Simulation summary

GFN1-xTB (tight binding) run on γ-Si₃N₄, under biaxial strain of +1.5% in the (111) plane finished: E_strain = 7.131 meV atom⁻¹, mean in-plane stress (negative in compression) = 8.211 GPa
PBEsol run on Ge4 Li1 Ti1 Zr4 (P4/m, tetragonal) finished: lowest zone-center optical phonon frequency (negative if imaginary) = 107.7 cm^-1
PBEsol run on hexagonal Gd₂O₂S, under biaxial strain of +2.25% in the (112̄0) plane finished: magnetic moment = 2.80 μB/atom
HSE06 run on Al2Ti2O7 (C2/m) finished: theoretical energy band gap = 4.61 eV
MACE-MPA-0 (machine-learned potential) run on InAlB2P4 (I-42m) finished: lowest zone-center optical phonon frequency (negative if imaginary) = 92.88 cm^-1
LDA run on Ni2CuAl5 (Imm2) finished: theoretical energy band gap = 0.00 eV
r2SCAN run on Fe2 Mn2 Ni6 Pd1 Pt5 (Fmm2, orthorhombic) finished: magnetic moment = 1.33 μB/atom
vdW-DF run on TaMo2Se4Te2 (P3m1) finished: density of states within about 0.2 eV of the Fermi energy = 0.525 states/eV per atom
PBEsol run on Hg1 S1 Si1 (P3m1, trigonal) (remark: doubtful: it includes the strain energy of another functional's geometry) finished: ΔHf = -0.07 eV per atom
r2SCAN run on phi-AgIn₂ (I4/mcm, tetragonal), -0.75% strain applied along the [001] axis (remark: doubtful: the k-mesh, or the interpolation on it, may be too coarse) finished: E_strain = 0.390 meV atom⁻¹, axial stress under uniaxial loading (tensile positive) = -0.400 GPa
WC run on Ba2 Cu1 F2 O2 (I4/mmm, tetragonal), pressurized to 2 GPa finished: density of states within about 0.2 eV of the Fermi energy = 0.107 states/eV per atom
GFN1-xTB (tight binding) run on Al7 P6 Sb1 (Cm, monoclinic), -0.75% strain applied along the [010] axis finished: volume per atom = 21.7 Å³/atom